Simulation summary

- cubic Mn (#225), (111) surface, t_film = 14.0 Å: MEAM (force field) surface energy 1.3 J/m²
- cubic Zr (#225), (001) surface, t_film = 4.5 Å: WC (remark: doubtful: it includes the strain energy of another functional's geometry) surface energy 1.4 J/m²; vs experiment: Zr (α (hcp), P63/mmc): mean surface energy = 1.9 J/m²
- nisbite (NiSb2), (010) surface, t_film = 15.7 Å: PET-OMat-S (machine-learned potential) surface energy 0.7 J/m²
- orthorhombic ordered Hf0.5Ti0.5NiSn (#31), (110) surface, t_film = 11.5 Å: WC (remark: doubtful: it includes the strain energy of another functional's geometry) surface energy 2.4 J/m²
- monoclinic AgAl3 (#13), (010) surface, t_film = 11.5 Å: EAM (force field) surface energy 1.1 J/m²
- CsCNS (Pnma), (100) surface, 4.1 Å film: GGA-PBE surface energy 0.1 J/m²
- cubic Na (#223), (001) surface, t_film = 14.1 Å: r²SCAN (remark: doubtful: it includes the strain energy of another functional's geometry) surface energy 0.2 J/m²; vs experiment: Na (bcc, Im-3m): mean surface energy = 0.273 J/m² (polycrystal, ultrasonic measurement)
- orthorhombic GeSc2Se2Te2 (#44), (100) surface, t_film = 8.6 Å: r²SCAN (remark: doubtful: it includes the strain energy of another functional's geometry) surface energy 0.3 J/m²
- β-MgPd3, (111) surface, t_film = 9.0 Å: GGA-PBE (remark: doubtful: it includes the strain energy of another functional's geometry) surface energy 1.2 J/m²
- tetragonal SnSb (#123), (100) surface, t_film = 12.4 Å: DFT-LDA (remark: doubtful: it includes the strain energy of another functional's geometry) surface energy 0.6 J/m²
- rock-salt TiN, (110) surface, t_film = 5.9 Å: GGA-PBEsol surface energy 3.0 J/m²
- hexagonal Nb3Te4 (#176), (0001) surface, t_film = 9.1 Å: optB88-vdW (remark: doubtful: it includes the strain energy of another functional's geometry) surface energy 0.9 J/m²
- C49 TiSi2 (Cmcm), (001) surface, 5.3 Å film: PET-MAD-S 1.6 (machine-learned potential) surface energy 1.9 J/m²
- monoclinic WP2, (110) surface, t_film = 5.8 Å: GGA-PBEsol surface energy 1.6 J/m²
- tetragonal Hf2Si (#140), (101) surface, t_film = 10.0 Å: MACE-MPA-0 (machine-learned potential) surface energy 2.0 J/m²
- alpha-cristobalite-like CO2 (P41212), (001) surface, 12.7 Å film: GGA-PBE surface energy -0.7 J/m²
- monoclinic ordered Hf0.5Ti0.5O2 (#12), (100) surface, t_film = 15.0 Å: GGA-PBEsol surface energy 1.3 J/m²
- TiVO4 (Cmmm), (100) surface, 13.0 Å film: PET-OMat-S (machine-learned potential) surface energy 0.3 J/m²
- GeSiO4 (P21), (100) surface, 13.2 Å film: PBE+D3(BJ) (remark: doubtful: it includes the strain energy of another functional's geometry) surface energy 1.4 J/m²
- alpha-NiS (#194), (10-10) surface, t_film = 9.0 Å: SevenNet-0 (machine-learned potential) surface energy 0.1 J/m²
- tetragonal Mg3H2Cl4 (#139), (100) surface, t_film = 10.9 Å: PET-OMat-S (machine-learned potential) surface energy 0.1 J/m²
- rock-salt AlN, (110) surface, t_film = 12.9 Å: MEAM (force field) surface energy 2.7 J/m²
- tetragonal BaPbSn2O6 (#121), (100) surface, t_film = 11.7 Å: PET-OMat-S (machine-learned potential) surface energy 0.9 J/m²
- tetragonal KNa2SbS4 (#121), (001) surface, t_film = 7.8 Å: GGA-PBEsol surface energy 0.2 J/m²